Computed values

r2SCAN+rVV10 predicts that a gain peak (mostly the antisymmetric C-H stretch of CH3 bonded to N; the highest in wavenumber of 3 such) in the infrared difference spectrum (after less before, reacting groups only, field normal to the surface, 20 cm-1 line width) of the step O-H* + Hf(NMe2)4 → O-Hf(NMe2)3* + HNMe2 on fully OH-covered Si-face 4H-SiC(0001) surface (one OH on each surface Si) (lateral cell size 1.0 nm²) (remark: an idealized termination; the product may have lower forms) has a harmonic frequency ω of 3025 cm⁻¹.

rev-vdW-DF2 gives the SiH₂I adsorbate on the NiSi(111) slab with mixed Ni–Si termination and a pre-existing adlayer of 2.6 PF₃ units per nm² (simulation cell of 1.16 nm² in the surface plane) a net Bader charge of the adsorbate of 0.01 e, a change in surface work function after adsorption of -0.20 eV and a highest adsorbate normal-mode frequency (harmonic approximation) of 2174 cm⁻¹.

optB88-vdW//rev-vdW-DF2 gives an adlayer of atomic Cu on Al/Cu-terminated θ-CuAl2(101) (1.41 nm² cell) (remark: not checked against measurements; the surface itself rearranges; may be far too high, as forms that rebuild the surface were set aside) an average formation energy per adsorbate with respect to solid Cu, 8.5 adsorbates/nm² of -0.03 eV.

LAK on r2SCAN geometries predicts that an O atom (bonded to 1 In and 4 Zn; to 1 In and 3 Zn without the defect; 3.31 Å from the defect) at an O vacancy (charge 0; the missing O was bonded to 5 Zn; nearest metals Zn at 1.7 Å, Zn at 1.8 Å, Zn at 2.0 Å, Zn at 2.1 Å and Zn at 2.5 Å) in amorphous In-Zn oxide (In:Zn = 1:2) (remark: such values missed their lab check; a learned potential made the glass; it may ionize in a larger cell) has a ¹⁷O quadrupolar coupling constant C_Q of 1.57 MHz.

HISS predicts that a Si dangling bond (backed by two O and one Si) with added Cl near the interface of SiO2 on Si(111) (depth in a-SiO₂ = 1.4 Å, relative to interface 1) (remark: one site in one model; the site was built around H, so may be tight; a lower structure may be missing; not checked against measurements) has a ΔE_rxn for passivation (ref. molecular Cl₂, EF at Si midgap, neg. = exothermic) of -3.31 eV and a reaction energy ΔE of defect + HCl → passivated defect + 1/2 H₂ (Fermi level at Si midgap, negative when exothermic) of -2.29 eV.

r2SCAN on HSE06 geometries predicts that the Zr_In–V_In pair in bixbyite indium sesquioxide (charge -1, spin 1/2, on the In site with 6 O at a mean 2.18 Å and the In site with 6 O at a mean 2.19 Å, about C1 symmetry, nucleus: O with 4 In at 2.16 to 2.22 Å, 2.66 Å from the atom with the most spin) (remark: this charge is never the stable one; in a test radical the isotropic part was over 25% off the all-electron value) has an a_iso(¹⁷O) of -8.47 MHz and an anisotropic part b of the ¹⁷O hyperfine interaction (A∥ = a_iso + 2b) of -13.1 MHz.

r2SCAN on HSE06 geometries predicts that Al on Hf's site next to Sc on Hf's site in HfO2 in Pca21 (charge -1, spin 1/2, about C1 symmetry, nucleus: Hf with 7 O at 2.06 to 2.33 Å, 3.61 Å from the atom with the most spin) (remark: this charge is never the stable one; the electron may be partly the host's own) has a net unpaired spin inside the atomic Voronoi polyhedron of -0.001 electrons.

harmonic transition-state theory on rev-vdW-DF2 gives the reaction O2* → 2 O* on Ir(111) precovered with 3.1 acac per nm² (1.61 nm² cell, acac: acetylacetonate) (remark: this method missed its lab check on clean surfaces' barriers; the layer rearranges into a lower form than its reference; an adsorbed state may be short-lived; the layer has a lower arrangement that the search missed; counts from the reactant's rearranged layer; the search may have missed a lower arrangement of the layer) a log10(k1/s⁻¹), forward step, T = 200 °C of 12.6, a log10(k1/s⁻¹), forward step, T = 300 °C of 12.7 and a log10(k1/s⁻¹), forward step, T = 400 °C of 12.8.